With HSE06, we obtain for cubic ZrRuFeSi (zirconium ruthenium iron silicide) [F4̄3m] a theoretical minimum direct band gap of 1.700 eV. Calculations on orthorhombic TaBi₂PO₁₀ [Fmmm] (at 8 GPa) with LDA yield an atomic volume of 12 Å³ per atom. With HSE06+D3, we obtain for triclinic C₃H₇NO₂ [P1̄] (at 2 GPa) a density ρ of 1.467 g/cm3, an average distance from each atom to its closest neighbor of 1.113 Å, a min. H–1NN distance of 1.013 Å, a d_max from H to its first coordination shell of 1.089 Å and a (V − V0)/V0 of -13.78 %. Calculations on rhombohedral NaScSn₂O₆ (sodium scandium tin oxide) [R3] with PBEsol yield a heat of formation of -2.2 eV/atom. Calculations on SnSe2 [Fd-3m] (on the lattice of SnS2) with PBEsol yield a density of states within about 0.4 eV of the Fermi energy of 0.309 states/eV per atom. Calculations on tetragonal U-Sn compound USn₃ [P4/mmm] with LDA yield a density of states within about 0.4 eV of the Fermi energy of 1.687 states/eV per atom and a largest atomic spin magnetic moment of 1.625 μ_B. Calculations on monoclinic Ta-Mo-Co compound TaMoCo₂ [P2₁/m] with r²SCAN yield a density of states within about 0.2 eV of the Fermi energy of 0.887 states/eV per atom. With PBEsol, we obtain for trigonal CrV₂MoN₄ (chromium vanadium molybdenum nitride) [P3m1] (P3m1 order with 4% unlike pairs) a heat of formation of -1.0 eV/atom. Calculations on Mg2AgAu3Cd10 [Cm] with r²SCAN yield an atomic volume of 20 Å³ per atom. With r2SCAN+D3(BJ), we obtain for trigonal SeS₂ [P3̄m1] a total energy with respect to the R3̄m structure of -2.97 meV atom⁻¹. With evGW0@PBEsol, we obtain for orthorhombic Al₄CO₄ [Cmc2₁] a theoretical band gap of 6.0 eV. With r2SCAN+rVV10, we obtain for In2TiTe3 [P21/m] a density ρ of 6.296 g/cm3, an average distance from each atom to its closest neighbor of 2.912 Å, a length of lattice vector a of 7.940 Å, a unit-cell parameter b of 4.075 Å, a length of lattice vector c of 10.80 Å and a lattice parameter β (conventional cell) of 94.64 deg.